When KCu3SSe (P3m1, no. 156) is calculated with r2SCAN+SOC, the average electron effective mass is 0.38 mₑ.
We ran r2SCAN on Cs2B2ZrO6 (R-3m, no. 166) and found that its average electron effective mass is 1.04 mₑ.